First-principles data

ZnMnF6 (R-3) by r2SCAN meta-GGA => net spin moment 0.38 μB/atom; vs observed: saturation moment per atom = 0.359 μB (LiSbF6 type, 4.2 K, magnetization vs 1/H)
Rb3CuSe2 (R-3c, rhombohedral) by r2SCAN+rVV10 => formation energy -1.03 eV/atom
Ag2TeS3 (Cc, monoclinic) by r2SCAN+rVV10 => formation energy -0.09 eV/atom
MnZrO3 (R3c, rhombohedral) by r2SCAN+U => ρ 5.28 g/cm3, formation energy ΔE_cp relative to the most competing phases 28 meV atom⁻¹
Co2GeAs (P21/c) by GGA-PBEsol => rigidity modulus 101 GPa, Young's modulus 255 GPa
K3BaNb4O12 (Im-3m) by r2SCAN+rVV10 => current spin polarisation (positive for majority spin) 0.00 %, rms group velocity of electrons at the Fermi energy 5.27 10⁵ m/s, smallest unscreened plasma frequency for any polarisation direction 2.89 eV, resistivity scaling figure of merit ρ_0 × λ 31.0 10⁻¹⁶ Ω m², resistivity × electron MFP, best axis 31.0 10⁻¹⁶ Ω m², resistivity scaling figure of merit ρ_0 × λ (worst axis) 31.0 10⁻¹⁶ Ω m²
double perovskite La2NiPtO6(10-2) by r2SCAN meta-GGA => specific surface energy 1.47 J m-2
LaAgTe2 (P21/c, monoclinic) by MPB, on r2SCAN with the gap of HSE06 => minimum waveguide pitch (two guides, λ = 1310 nm) 914 nm
CaMnGeO4 (Pnma, orthorhombic) by Boltzmann equation in r2SCAN+U (remark: without scattering by spins) => ratio of maximum to minimum directional lattice thermal conductivity at room temperature from the Boltzmann transport equation with r2SCAN+U 1.61, smallest principal value of the lattice thermal conductivity tensor at room temperature from the Boltzmann transport equation with r²SCAN+U 3.91 W m-1 K-1, average κ_lat (r2SCAN+U, 300 K) 5.33 W m-1 K-1
alpha-manganese molybdate (C2/m, monoclinic), temperature: 300, grain: 20 by Boltzmann equation in PET-OMat, on a structure that the potential relaxed and DFT didn't (remark: without scattering by spins) => MLIP-BTE ⟨κ_lat⟩ at room temperature 1.33 W m-1 K-1, lattice contribution to the thermal conductivity at room temperature, maximum over all directions (Boltzmann transport, machine-learnt potential) 1.53 W m-1 K-1, smallest eigenvalue of κ_lat (ML potential, phonon BTE, T = 300 K) 1.11 W m-1 K-1, MLIP-based Boltzmann-transport lattice thermal conductivity anisotropy (highest/lowest direction) at room temperature 1.37, isotropic average of κ_l at room temperature in the absence of isotopic disorder (MLFF-based Boltzmann transport calculation) 1.34 W m-1 K-1, lattice thermal conductivity along the a axis at room temperature from the Boltzmann transport equation with a machine learning interatomic potential 1.40 W m-1 K-1
orthorhombic Y3Ge5(135) by r2SCAN meta-GGA => specific surface energy 0.90 J m-2
ZrTi2Ge (Cmcm, orthorhombic) by r2SCAN meta-GGA => maximum on-site magnetic moment 0.62 μ_B, magnetization 0.00 T, magnitude of the spin polarization at the Fermi level 0.00 %, energy of the lowest non-ferromagnetic order relative to the ferromagnetic state -13 meV per magnetic atom
Mg14HgZnO16 (P4/mmm, tetragonal) by HSE06 hybrid DFT => net spin moment 0.00 μB/atom
kesterite-type Ag2ZnGeS4 by HSE06+D3 => net spin moment 0.00 μB/atom
Y4NiMnCr2O12 (P-1, triclinic) by r2SCAN meta-GGA => maximum on-site magnetic moment 2.60 μ_B, magnetization 0.27 T, energy of the lowest non-ferromagnetic order relative to the ferromagnetic state -16 meV per magnetic atom
Ca4Ta2O9 (P-3c1, trigonal) by HSE06 hybrid DFT => theoretical E_g (direct) 6.29 eV
Pd6AlSe2 (I4mm) by r2SCAN meta-GGA => room-temperature resistivity 80.0 micro-ohm cm
B6P (R-3m), (10-11) surface by r2SCAN meta-GGA => E_vac − E_VBM 6.06 eV
CaSnI4 (P2/m, monoclinic) by HSE06 hybrid DFT => net spin moment 0.00 μB/atom
SbAs3Se6 (P-1, triclinic), temperature: 300 by r2SCAN+rVV10 => lattice thermal conductivity κ_L in the c direction at room temperature from the phonon BTE with the r2SCAN functional 2.64 W m-1 K-1
Ga2SiO5 (P-1, triclinic), temperature: 300, grain: 20, mass of: Si, mass: 72.6 by Boltzmann equation in r2SCAN, with Si's mass set to 72.6 => relative coherence contribution to the lattice thermal conductivity at room temperature (BTE, r2SCAN, one element's mass changed) 7.57 %, four-phonon scattering fraction for heat-carrying modes at room temperature from the Boltzmann transport equation with r2SCAN and an altered atomic mass for one element 4.3 %, mean free path Λ_50 at which the normalized cumulative κ_lat reaches 0.5 (r²SCAN BTE, one element's mass modified, T = 300 K) 79.4 nm, r2SCAN phonon thermal conductivity in the a direction at room temperature from Boltzmann transport theory with one element's mass artificially altered 8.84 W m-1 K-1, b-axis lattice thermal conductivity at room temperature (BTE, r2SCAN) with the atomic mass of one element changed 7.92 W m-1 K-1, phonon thermal conductivity in the c direction at room temperature from the BTE with r2SCAN force constants and one element assigned a different mass 8.82 W m-1 K-1
Ta2V2C3(001) (C2/m, monoclinic) by r2SCAN meta-GGA => vacuum work function 3.77 eV
Ti4Cd3 (I4/mmm), start: PBEsol by G0W0@PBEsol => electron lifetime at 2 eV (G0W0 on PBEsol) 3.4 fs, electron inelastic mean free path at 2 eV (G0W0 on top of PBEsol) 0.9 nm, PBEsol+G0W0 quasiparticle lifetime of holes 2 eV below the Fermi level 3.2 fs, hole IMFP at 2 eV from PBEsol-based G0W0 1.3 nm, electron inelastic mean free path at 5 eV (G0W0 on top of PBEsol) 0.7 nm
Sr2Bi2O2S3 (C2/m, monoclinic) by r2SCAN+rVV10 => phonon frequency with the largest IR intensity 112 cm^-1, IR intensity of the strongest mode 1789 km/mol per formula unit, volume-normalized sum of all IR mode intensities 33.34 km/mol per Å³, fraction of the total IR intensity in the strongest line 27 %, highest Γ-point phonon frequency without LO–TO splitting 585 cm^-1